Calculated properties

crystal, symmetry, system, theory, remark, VBM depth below vacuum [eV]
Bi2Se3, P21/m, "(100) surface, 21.7 Å film", r2SCAN+rVV10, -, 5.8
ordered Sb2Se0.5Te2.5, -, "neutral V_Te (site 2 of 3) in a sheet, 20-site supercell", r2SCAN+rVV10, doubtful, 4.7
TeAsCl, P63mc, "sheet, 1 layer", r2SCAN+D3(BJ), doubtful, 7.3
Ba2 Br1 In1 O3(100) surface, #129, thickness t = 10.6 Å, LDA, -, 4.9
B1 Rb1 S2, -, "(11-20) slab, approx. thickness 8 Å, Na instead of the outermost Rb", HSE06, -, 5.7
P1 Rb1 Zn1(11-20) surface, #194, thickness t = 4.1 Å, LDA, -, 2.7
Sn3Se3S, P21/m, "sheet, 2 layers", HSE06, -, 5.0
mercury(II) iodide (HgI2), -, "neutral V_Hg in a sheet, 24-site supercell", LDA, doubtful, 6.3
Cl2 K1(010) surface, #12, thickness t = 8.6 Å, r2SCAN, -, 6.2
S1 Se2 Te1 Zr2, #8, "two-dimensional (2D) nanosheet, layer count 1", TM, doubtful, 5.1
Ga2 O7 Si2(110) surface, #12, thickness t = 9.7 Å, HSE06, -, 9.1
magnesium tin nitride (MgSnN2), -, "(100) slab, t_film ≈ 9 Å, surface ∥ parent {10-10}_hex, Pb replacing the outermost Sn", r2SCAN, -, 4.8
Ca2MnI6, R-3, "sheet, 2 layers", BEEF-vdW, -, 6.3
Al1 Bi1 O3(100) surface, #62, thickness t = 8.1 Å, BEEF-vdW, -, 5.9
Ag2 Al1 B1 O4(100) surface, #82, thickness t = 7.2 Å, LDA, -, 5.9
LaAgPb, P63mc, "(11-20) surface, 4.9 Å film", r2SCAN, -, 3.9
As1 Cu1 O2, #2, "two-dimensional (2D) nanosheet, 3L", LDA+U, -, 5.2
Cl2 H2 Mn1 O1(100) surface, #62, thickness t = 13.3 Å, HSE06, -, 6.9
In1 S1 Sb3 Te5, #8, "two-dimensional (2D) nanosheet, layer count 1", r2SCAN+D3(BJ), doubtful, 5.2
tetragonal YNbO4, I41/a, "(101) surface, 14.0 Å film", r2SCAN, -, 5.7
Al2 Ge1 S1(110) surface, #122, thickness t = 9.9 Å, HSE06, -, 5.4
dimagnesium carbide (Mg2C), #225, "(110) face, thickness t = 7.7 Å", PBEsol, -, 3.9
K2 Pb1 Se1 Te1(010) surface, #11, thickness t = 11.3 Å, r2SCAN, -, 4.2
Se2 Te1, -, "S_Se in a sheet, 1 in every 24 substituted", PBEsol, -, 5.3